Simulation summary

a (101̄1)-oriented VMo₆ surface (R3̄m, rhombohedral) (t_film = 11.2 Å) was studied in MS-PBEl (remark: doubtful: it includes the strain energy of another functional's geometry), where its surface formation energy equals 3.31 J/m^2.
a (100)-oriented Ti₂RuNiGe₂ surface (Pmn2₁, orthorhombic) (t_film = 7.6 Å) was studied in HSE03 (remark: doubtful: it includes the strain energy of another functional's geometry), where its surface formation energy equals 2.17 J/m^2.
Within PBEsol, a (010)-oriented BeZnS₂ surface (Pmn2₁, orthorhombic) (t_film = 14.5 Å) is found to have a surface formation energy of 0.59 J/m^2.
Within PBEsol+D3(BJ), a (010)-oriented GaAlSSe₂ surface (Cc, monoclinic) (t_film = 11.5 Å) (remark: doubtful: it includes the strain energy of another functional's geometry) is found to have a surface formation energy of 0.62 J/m^2.
a (100)-oriented CdHgZnS₃ surface (P2₁, monoclinic) (t_film = 18.1 Å) was studied in HSE06, where its surface formation energy equals 0.29 J/m^2.
Within PBEsol, the (010) surface of Ga5Ge (Cmmm) (17.9 Å film) is found to have a surface formation energy of 0.68 J/m^2.
a (100)-oriented FrLiZnPo₂ surface (I4̄m2, tetragonal) (t_film = 6.8 Å) was studied in r2SCAN, where its surface formation energy equals 0.33 J/m^2.
Within LDA, a (110)-oriented IrNi₄Zn₅ surface (P4/mmm, tetragonal) (t_film = 4.1 Å) (remark: doubtful: it includes the strain energy of another functional's geometry) is found to have a surface formation energy of 2.38 J/m^2.
a (010)-oriented MoPd₅ surface (Cmmm, orthorhombic) (t_film = 17.4 Å) was studied in PBEsol, where its surface formation energy equals 1.69 J/m^2.
Within r2SCAN-L, a (110)-oriented CaZn₃Ge₂ surface (C2/m, monoclinic) (t_film = 7.8 Å) (remark: doubtful: it includes the strain energy of another functional's geometry) is found to have a surface formation energy of 0.67 J/m^2.
Within PET-OMat-S (machine-learned potential), a (100)-oriented NbFeNi₂ surface (I4/mmm, tetragonal) (t_film = 7.2 Å) is found to have a surface formation energy of 2.31 J/m^2.
Within HSE06, a (0001)-oriented Pt₂Ga₂Al surface (P3̄m1, trigonal) (t_film = 10.3 Å) (remark: doubtful: it includes the strain energy of another functional's geometry) is found to have a surface formation energy of 1.29 J/m^2.